First-principles data

Ru(0001) surface step CH3CH(CH3)OH(a) → CH3CH(CH3)O(a) + H(a) (1.9 MeCp/nm² preadsorbed), in-plane cell area 1.59 nm²
functional: harmonic transition-state theory on r2SCAN+rVV10//rev-vdW-DF2
remark: the same calculation in rev-vdW-DF2 missed its lab check on clean surfaces' barriers; may be too fast, as any rise to the separated fragments isn't counted
lg(k_fwd/s⁻¹) at 200 °C: 8.2
lg(k_fwd/s⁻¹) at 300 °C: 9.0
lg(k_fwd/s⁻¹) at 400 °C: 9.6

cleavage of AlH(CH3)I* into Al(CH3)I* and H* on the Al/Cu-terminated (101) surface of θ-phase CuAl2
functional: harmonic transition-state theory on rev-vdW-DF2
remark: this method missed its lab check on barriers
lg(k_fwd/s⁻¹) at 200 °C: 11.1
lg(k_fwd/s⁻¹) at 300 °C: 11.6
lg(k_fwd/s⁻¹) at 400 °C: 11.9
log10(k_rev/s⁻¹) at 300 °C, per site at unit coverages: 10.3
log10 of the probability of reaction per surface impingement from the gas at 300 °C: 0.0